LiGaSe2 (P-4m2) by GGA-PBEsol -> electron effective mass 0.16 mₑ